- Sr2PbSnO (P4/mmm): LAK volume 27.7 Å³ per atom